{"compound": "YWN3", "space_group": "C2/m", "system": "(010) surface, 5.3 Å film", "method": "r2SCAN", "ionisation energy [eV]": 5.13}
{"compound": "Cs2KIrF6(110) surface", "space_group": "Fm-3m", "system": "12.8 Å film", "method": "BLYP", "computed minimum vertical band gap [eV]": 1.773}
{"compound": "Sr3Pd2Al9", "space_group": "Immm", "system": "tin-on-aluminum substitution (4-fold site), 3.7% Sn", "method": "HISS", "remark": "doubtful: the cells may differ in a second way, such as a distortion that only some of them made, so their differences needn't come from the stated change", "DOS near E_F (about ±0.4 eV) [states/eV per atom]": 0.284}
{"compound": "Ga2SeS", "space_group": "R3m", "system": "isolated sheet, 2 layers", "method": "LDA", "cleavage energy E_cl [J/m^2]": 0.15}